| compound | symmetry | method | net moment [μB/atom] |
|---|---|---|---|
| Ni7Pt2Cu | P-1 | r²SCAN | 0.58 |
| monoclinic PuTl4Se4 | C2/m | r²SCAN+rVV10 | 0.44 |
| monoclinic Cu5Pt6Ni | P2/m | r²SCAN | 0.17 |
| Sc5Mn2C7 | Cmmm | r²SCAN | 0.00 |